Simulation summary

We ran r2SCAN with spin-orbit coupling, by independent particles and with the shift to G0W0's gap, at 589 nm on Al₂TeSe (R3m, #160) (gap: G0W0, wavelength: 589, thickness: 500) and found that its index of refraction at λ = 589 nm with spin–orbit interaction (if hν is below the direct bandgap) is 2.71 and its birefringence Δn at 589 nm for a photon energy below the direct gap with spin-orbit coupling included is 0.138.